First-principles data

Task: estimate the HSE result for CaAg$_{5}$ [No. 191] (remark: doubtful: it includes the strain energy of another functional's geometry).
Answer: formation energy from the elements -0.1 eV atom⁻¹

Q: What does SevenNet-0 (machine-learned potential) give for Ca$_{5}$Sb$_{2}$OTe [No. 123]?
A: The formation energy from the elements is -1.6 eV atom⁻¹.

Task: estimate the GGA-PBEsol result for TaZr$_{3}$ [No. 25].
Answer: formation energy from the elements 0.1 eV atom⁻¹

Q: What does optB86b-vdW give for CaY$_{2}$Ag$_{2}$Au [No. 107] (remark: doubtful: it includes the strain energy of another functional's geometry)?
A: The formation energy from the elements is -0.5 eV atom⁻¹.

Q: What does HSE give for Pb$_{4}$CdS$_{4}$Se [No. 160]?
A: The formation energy from the elements is -0.6 eV atom⁻¹.

Task: estimate the r2SCAN+D4 result for InGa$_{2}$Sb$_{3}$ [No. 12].
Answer: formation energy from the elements -0.1 eV atom⁻¹

Q: What does vdW-DF-cx give for Ni3AuIn8 [Pm-3m]?
A: The formation energy from the elements is 0.0 eV atom⁻¹.

Q: What does GGA-PBEsol give for InScO$_{2}$ [No. 166]?
A: The formation energy from the elements is -1.7 eV atom⁻¹.